Calculated properties

In₅CaO₈ (R-3m) / DFT (r2SCAN) / r.m.s. velocity on the Fermi surface: 7.93 10⁵ m/s / ωp,a: 2.96 eV / plasma frequency for light polarized along b: 2.96 eV / c-axis plasma frequency: 3.18 eV
ScZr2Si2 (P4/mbm) / DFT (r2SCAN) / r.m.s. velocity on the Fermi surface: 2.64 10⁵ m/s / ωp,a: 2.41 eV / plasma frequency for light polarized along b: 2.41 eV / c-axis plasma frequency: 2.71 eV
ZnAuPt₂ (P4/mmm) / DFT (r2SCAN) / r.m.s. velocity on the Fermi surface: 9.59 10⁵ m/s / ωp,a: 7.52 eV / plasma frequency for light polarized along b: 7.52 eV / c-axis plasma frequency: 7.21 eV
TcMg₃N₄ (Pmn2₁) / DFT (r2SCAN) / r.m.s. velocity on the Fermi surface: 0.65 10⁵ m/s / ωp,a: 0.31 eV / plasma frequency for light polarized along b: 0.44 eV / c-axis plasma frequency: 0.62 eV
Sn₂CuSr (Cmcm) / DFT (r2SCAN) / r.m.s. velocity on the Fermi surface: 7.99 10⁵ m/s / ωp,a: 5.48 eV / plasma frequency for light polarized along b: 2.32 eV / c-axis plasma frequency: 5.38 eV
Bi₆Ba₆O₁₇ (Immm) / DFT (r2SCAN) / r.m.s. velocity on the Fermi surface: 4.34 10⁵ m/s / ωp,a: 1.65 eV / plasma frequency for light polarized along b: 2.35 eV / c-axis plasma frequency: 1.20 eV
Pd₂Li₂Ge (R-3m) / DFT (r2SCAN) / r.m.s. velocity on the Fermi surface: 8.71 10⁵ m/s / ωp,a: 6.95 eV / plasma frequency for light polarized along b: 6.95 eV / c-axis plasma frequency: 5.22 eV
ZnHf₂N (Cmcm) / DFT (r2SCAN) / r.m.s. velocity on the Fermi surface: 4.13 10⁵ m/s / ωp,a: 4.59 eV / plasma frequency for light polarized along b: 2.76 eV / c-axis plasma frequency: 2.78 eV
SnAgLi₂ (F-43m) / DFT (r2SCAN) / r.m.s. velocity on the Fermi surface: 10.73 10⁵ m/s / ωp,a: 6.66 eV / plasma frequency for light polarized along b: 6.66 eV / c-axis plasma frequency: 6.66 eV
InNi₂Sc₂ (P4/mbm) / DFT (r2SCAN) / r.m.s. velocity on the Fermi surface: 3.89 10⁵ m/s
Ti3Sn (Cmcm) / DFT (r2SCAN) / r.m.s. velocity on the Fermi surface: 1.55 10⁵ m/s / ωp,a: 1.35 eV / plasma frequency for light polarized along b: 1.66 eV / c-axis plasma frequency: 1.71 eV
ZnPtSr (Pnma) / DFT (r2SCAN) / r.m.s. velocity on the Fermi surface: 6.84 10⁵ m/s / ωp,a: 3.76 eV / plasma frequency for light polarized along b: 4.58 eV / c-axis plasma frequency: 3.97 eV
Cd₄PtSr (P-6m2) / DFT (r2SCAN) / r.m.s. velocity on the Fermi surface: 7.16 10⁵ m/s / ωp,a: 4.74 eV / plasma frequency for light polarized along b: 4.74 eV / c-axis plasma frequency: 6.61 eV
MoW (Cmmm) / DFT (r2SCAN) / r.m.s. velocity on the Fermi surface: 9.07 10⁵ m/s / ωp,a: 7.88 eV / plasma frequency for light polarized along b: 7.94 eV / c-axis plasma frequency: 7.83 eV
RuPt8 (I4/mmm) / DFT (r2SCAN) / r.m.s. velocity on the Fermi surface: 4.81 10⁵ m/s / ωp,a: 5.90 eV / plasma frequency for light polarized along b: 5.90 eV / c-axis plasma frequency: 6.21 eV
AlB2-type NbB₂ / DFT (r2SCAN) / r.m.s. velocity on the Fermi surface: 8.96 10⁵ m/s / ωp,a: 8.59 eV / plasma frequency for light polarized along b: 8.59 eV / c-axis plasma frequency: 8.88 eV
Zr₃HfC₂ (P-3m1) / DFT (r2SCAN) / r.m.s. velocity on the Fermi surface: 3.13 10⁵ m/s / ωp,a: 3.10 eV / plasma frequency for light polarized along b: 3.10 eV / c-axis plasma frequency: 2.03 eV
Y₂Se (R-3m) / DFT (r2SCAN) / r.m.s. velocity on the Fermi surface: 2.88 10⁵ m/s / ωp,a: 2.04 eV / plasma frequency for light polarized along b: 2.04 eV / c-axis plasma frequency: 2.37 eV
Y₃Te₂S₂ (C2/m) / DFT (r2SCAN) / r.m.s. velocity on the Fermi surface: 5.97 10⁵ m/s / ωp,a: 2.19 eV / plasma frequency for light polarized along b: 3.69 eV / c-axis plasma frequency: 2.47 eV
Ti4SiN3 (P63/mmc) / DFT (r2SCAN) / r.m.s. velocity on the Fermi surface: 4.29 10⁵ m/s / ωp,a: 4.33 eV / plasma frequency for light polarized along b: 4.33 eV / c-axis plasma frequency: 4.46 eV
RhNi₃Si₄ (Pm) / DFT (r2SCAN) / r.m.s. velocity on the Fermi surface: 5.92 10⁵ m/s / ωp,a: 4.74 eV / plasma frequency for light polarized along b: 4.72 eV / c-axis plasma frequency: 2.98 eV
AgLi₃ (Pmmn) / DFT (r2SCAN) / r.m.s. velocity on the Fermi surface: 7.99 10⁵ m/s / ωp,a: 6.08 eV / plasma frequency for light polarized along b: 5.83 eV / c-axis plasma frequency: 5.83 eV
Sc2Cu3 (I4/mmm) / DFT (r2SCAN) / r.m.s. velocity on the Fermi surface: 4.65 10⁵ m/s / ωp,a: 4.76 eV / plasma frequency for light polarized along b: 4.76 eV / c-axis plasma frequency: 4.11 eV
ZrHfSb (P4/nmm) / DFT (r2SCAN) / r.m.s. velocity on the Fermi surface: 5.04 10⁵ m/s / ωp,a: 4.48 eV / plasma frequency for light polarized along b: 4.48 eV / c-axis plasma frequency: 2.29 eV